Mn3CdN (Pm-3m) / r2SCAN (remark: the magnetic order is undecided) / largest atom-resolved magnetic moment: 3.19 μ_B / μ_0M_s: 1.83 T / absolute value of the spin polarization at EF: 52 % / energy advantage of parallel spin alignment over the best alternative arrangement: 4 meV per magnetic atom
orthorhombic Fe5OsAl2 (No. 71) / r2SCAN / largest atom-resolved magnetic moment: 2.76 μ_B / μ_0M_s: 1.50 T / absolute value of the spin polarization at EF: 43 % / energy advantage of parallel spin alignment over the best alternative arrangement: 51 meV per magnetic atom
tetragonal NbFeC (No. 129) / r2SCAN / largest atom-resolved magnetic moment: 2.67 μ_B / μ_0M_s: 0.00 T / absolute value of the spin polarization at EF: 0.00 % / energy advantage of parallel spin alignment over the best alternative arrangement: -5 meV per magnetic atom
rhombohedral Sr5P3 (No. 166) / r2SCAN (remark: the magnetic order is undecided) / largest atom-resolved magnetic moment: 0.05 μ_B / μ_0M_s: 0.04 T / absolute value of the spin polarization at EF: 5 %
VSb3S6 (C2/m) / r²SCAN+rVV10 (remark: the magnetic order is undecided) / largest atom-resolved magnetic moment: 1.72 μ_B / μ_0M_s: 0.10 T / energy advantage of parallel spin alignment over the best alternative arrangement: 0.0 meV per magnetic atom
NiCo5O12 (C2/m) / r²SCAN+U+rVV10 / largest atom-resolved magnetic moment: 1.03 μ_B / μ_0M_s: 0.00 T / energy advantage of parallel spin alignment over the best alternative arrangement: -17 meV per magnetic atom
NiHfSe4 (P2/m) / r²SCAN+rVV10 (remark: the magnetic order is undecided) / largest atom-resolved magnetic moment: 0.23 μ_B / μ_0M_s: 0.02 T / absolute value of the spin polarization at EF: 42 % / energy advantage of parallel spin alignment over the best alternative arrangement: 3.4 meV per magnetic atom
triclinic Ag2Fe2ZrO5 (No. 1) / r²SCAN+U (remark: the magnetic order is undecided) / largest atom-resolved magnetic moment: 3.44 μ_B / μ_0M_s: 0.34 T / energy advantage of parallel spin alignment over the best alternative arrangement: -38 meV per magnetic atom
monoclinic nickel ferrite (No. 12) / r²SCANh / largest atom-resolved magnetic moment: 3.95 μ_B / μ_0M_s: 0.32 T / energy advantage of parallel spin alignment over the best alternative arrangement: -201 meV per magnetic atom [experiment: NiFe2O4 (inverse spinel, Fd-3m): ordered moment = 4.86 μB (for Fe, tetrahedral A site, neutron diffraction); NiFe2O4 (spinel, Fd-3m): saturation magnetisation = 0.339 T (290 K)]
orthorhombic ZnMnSe2 (No. 31) / HSE06 / largest atom-resolved magnetic moment: 4.39 μ_B / μ_0M_s: 0.00 T / energy advantage of parallel spin alignment over the best alternative arrangement: -49 meV per magnetic atom
orthorhombic Mn(N2H4)(SO4) (No. 56) / r2SCAN / largest atom-resolved magnetic moment: 4.24 μ_B / μ_0M_s: 0.00 T / energy advantage of parallel spin alignment over the best alternative arrangement: -6 meV per magnetic atom
trigonal Mn3InGaAs4 (No. 156) / r²SCAN+rVV10 (remark: the magnetic order is undecided) / largest atom-resolved magnetic moment: 3.88 μ_B / μ_0M_s: 0.73 T / absolute value of the spin polarization at EF: 9 % / energy advantage of parallel spin alignment over the best alternative arrangement: 0.0 meV per magnetic atom